DFT results

Calculations on Rb2CaThO4 (P2/m) (+2.4% biaxial strain in the (010) plane) with PBEsol yield a wavenumber of the lowest-lying optical phonon at the Brillouin zone centre (negative if imaginary) of 36.93 1/cm, an average ε∞ of 3.584 and a zero-frequency electronic refractive index (directional average) of 1.893. Calculations on Hf4ZnSnC2 (P-6m2) with r2SCAN yield a N(E) within ~0.2 eV of EF of 0.349 states/eV per atom. With optB86b-vdW, we obtain for LaSiTa (P4/nmm, no. 129) (at the lattice parameters of LaZrSi) a N(E) within ~0.2 eV of EF of 0.900 states/eV per atom. Calculations on Al4CuNi2 (I4/mmm, no. 139) with HSE06 yield a single-crystal elastic constant C33 of 205.1 GPa, a single-crystal elastic constant C44 of 88.85 GPa, a polycrystalline Poisson's ratio ν (Hill average) of 0.275, a polycrystalline longitudinal elastic wave velocity vl of 6.740 km s⁻¹, a transverse wave speed cT in a polycrystalline solid of 3.757 km s⁻¹ and a Debye temperature ΘD from the average sound velocity of 522.5 K. With PBEsol, we obtain for InScCu2O2Te2 (P4mm) (at 10 GPa) a wavenumber of the lowest-lying optical phonon at the Brillouin zone centre (negative if imaginary) of 74.46 1/cm. With SG4, we obtain for MoPt2-type VPt2 (Immm) (-2.25% biaxial strain in the (010) plane, other dimensions held) (remark: without LO-TO splitting) an ω_max(Γ) of 262 1/cm. Calculations on BiO6SbSr2 (R-3, no. 148) with r2SCAN yield a calculated lowest direct bandgap of 3.409 eV. Calculations on CGaHfTi (P-3m1, no. 164) with PET-OMAD-S (machine-learned potential) yield an isotropic shear modulus μ (Hill approximation) of 94.25 GPa, an aggregate Young's modulus Y (VRH) of 229.0 GPa, a single-crystal elastic constant C11 of 268.5 GPa, a single-crystal elastic constant C12 of 76.19 GPa, a single-crystal elastic constant C13 of 72.33 GPa and a single-crystal elastic constant C33 of 230.0 GPa.